Calculated properties

- gaseous BrF4, name: bromine tetrafluoride: G0W0@ωB97X-D3(BJ)//ωB97X-D3(BJ) (remark: not checked against measurements) ionization energy of occupied level 1, counted from the highest, degenerate levels grouped 12.5 eV, ionization energy of occupied level 2, counted from the highest, degenerate levels grouped 13.7 eV, ionization energy of occupied level 3, counted from the highest, degenerate levels grouped 14.0 eV, ionization energy of occupied level 4, counted from the highest, degenerate levels grouped 15.0 eV, ionization energy of occupied level 5, counted from the highest, degenerate levels grouped 15.4 eV, ionization energy of occupied level 6, counted from the highest, degenerate levels grouped 15.9 eV
- gaseous ReBr2, name: rhenium dibromide: G0W0@ωB97X-D3(BJ)//ωB97X-D3(BJ) (remark: not checked against measurements) ionization energy of occupied level 1, counted from the highest, degenerate levels grouped 9.1 eV, ionization energy of occupied level 2, counted from the highest, degenerate levels grouped 10.7 eV, ionization energy of occupied level 3, counted from the highest, degenerate levels grouped 10.8 eV, ionization energy of occupied level 4, counted from the highest, degenerate levels grouped 11.1 eV, ionization energy of occupied level 5, counted from the highest, degenerate levels grouped 11.4 eV, ionization energy of occupied level 6, counted from the highest, degenerate levels grouped 11.5 eV
- gaseous SiBr2, name: dibromosilylene: G0W0@ωB97X-D3(BJ)//ωB97X-D3(BJ) ionization energy of occupied level 1, counted from the highest, degenerate levels grouped 9.7 eV, ionization energy of occupied level 2, counted from the highest, degenerate levels grouped 10.7 eV, ionization energy of occupied level 3, counted from the highest, degenerate levels grouped 11.1 eV, ionization energy of occupied level 4, counted from the highest, degenerate levels grouped 12.0 eV, ionization energy of occupied level 5, counted from the highest, degenerate levels grouped 12.2 eV, ionization energy of occupied level 6, counted from the highest, degenerate levels grouped 13.1 eV
- gaseous GaMe2(CH2tBu), name: dimethyl(neopentyl)gallium: G0W0@ωB97X-D3(BJ)//ωB97X-D3(BJ) ionization energy of occupied level 1, counted from the highest, degenerate levels grouped 9.2 eV
- gaseous GaMe3(py), name: trimethyl(pyridine)gallium: G0W0@ωB97X-D3(BJ)//ωB97X-D3(BJ) ionization energy of occupied level 1, counted from the highest, degenerate levels grouped 8.8 eV
- gaseous TiMeF3, name: trifluoro(methyl)titanium: G0W0@ωB97X-D3(BJ)//ωB97X-D3(BJ) (remark: not checked against measurements) ionization energy of occupied level 1, counted from the highest, degenerate levels grouped 11.3 eV, ionization energy of occupied level 2, counted from the highest, degenerate levels grouped 14.7 eV, ionization energy of occupied level 3, counted from the highest, degenerate levels grouped 15.0 eV, ionization energy of occupied level 4, counted from the highest, degenerate levels grouped 15.4 eV, ionization energy of occupied level 5, counted from the highest, degenerate levels grouped 15.5 eV, ionization energy of occupied level 6, counted from the highest, degenerate levels grouped 15.9 eV
- gaseous Mn(CO)3, name: tricarbonylmanganese: G0W0@ωB97X-D3(BJ)//ωB97X-D3(BJ) (remark: not checked against measurements) ionization energy of occupied level 1, counted from the highest, degenerate levels grouped 6.6 eV, ionization energy of occupied level 2, counted from the highest, degenerate levels grouped 7.0 eV, ionization energy of occupied level 3, counted from the highest, degenerate levels grouped 7.5 eV, ionization energy of occupied level 4, counted from the highest, degenerate levels grouped 8.4 eV, ionization energy of occupied level 5, counted from the highest, degenerate levels grouped 8.6 eV, ionization energy of occupied level 6, counted from the highest, degenerate levels grouped 8.9 eV
- gaseous Pt(CO)3(NH3), name: amminetricarbonylplatinum: G0W0@ωB97X-D3(BJ)//ωB97X-D3(BJ) (remark: not checked against measurements) ionization energy of occupied level 1, counted from the highest, degenerate levels grouped 8.4 eV, ionization energy of occupied level 2, counted from the highest, degenerate levels grouped 10.1 eV, ionization energy of occupied level 3, counted from the highest, degenerate levels grouped 12.7 eV, ionization energy of occupied level 4, counted from the highest, degenerate levels grouped 15.5 eV, ionization energy of occupied level 5, counted from the highest, degenerate levels grouped 15.8 eV, ionization energy of occupied level 6, counted from the highest, degenerate levels grouped 16.5 eV
- gaseous NbBr5, name: niobium pentabromide: G0W0@ωB97X-D3(BJ)//ωB97X-D3(BJ) (remark: not checked against measurements) ionization energy of occupied level 1, counted from the highest, degenerate levels grouped 10.1 eV, ionization energy of occupied level 2, counted from the highest, degenerate levels grouped 10.5 eV, ionization energy of occupied level 3, counted from the highest, degenerate levels grouped 11.1 eV, ionization energy of occupied level 4, counted from the highest, degenerate levels grouped 12.0 eV, ionization energy of occupied level 5, counted from the highest, degenerate levels grouped 12.8 eV, ionization energy of occupied level 6, counted from the highest, degenerate levels grouped 13.0 eV
- gaseous VH(vinyl)3, name: hydridotrivinylvanadium: G0W0@ωB97X-D3(BJ)//ωB97X-D3(BJ) (remark: not checked against measurements) ionization energy of occupied level 1, counted from the highest, degenerate levels grouped 7.5 eV, ionization energy of occupied level 2, counted from the highest, degenerate levels grouped 9.4 eV, ionization energy of occupied level 3, counted from the highest, degenerate levels grouped 9.5 eV, ionization energy of occupied level 4, counted from the highest, degenerate levels grouped 9.6 eV, ionization energy of occupied level 5, counted from the highest, degenerate levels grouped 9.8 eV, ionization energy of occupied level 6, counted from the highest, degenerate levels grouped 10.1 eV
- gaseous BH2(NiPr2), name: (diisopropylamino)borane: G0W0@ωB97X-D3(BJ)//ωB97X-D3(BJ) ionization energy of occupied level 1, counted from the highest, degenerate levels grouped 9.4 eV, ionization energy of occupied level 2, counted from the highest, degenerate levels grouped 11.3 eV, ionization energy of occupied level 3, counted from the highest, degenerate levels grouped 11.8 eV, ionization energy of occupied level 4, counted from the highest, degenerate levels grouped 12.2 eV, ionization energy of occupied level 5, counted from the highest, degenerate levels grouped 13.0 eV, ionization energy of occupied level 6, counted from the highest, degenerate levels grouped 13.4 eV
- gaseous SiH2I2, name: diiodosilane: G0W0@ωB97X-D3(BJ)//ωB97X-D3(BJ) ionization energy of occupied level 1, counted from the highest, degenerate levels grouped 9.8 eV, ionization energy of occupied level 2, counted from the highest, degenerate levels grouped 10.2 eV, ionization energy of occupied level 3, counted from the highest, degenerate levels grouped 10.4 eV, ionization energy of occupied level 4, counted from the highest, degenerate levels grouped 12.1 eV, ionization energy of occupied level 5, counted from the highest, degenerate levels grouped 12.7 eV, ionization energy of occupied level 6, counted from the highest, degenerate levels grouped 13.7 eV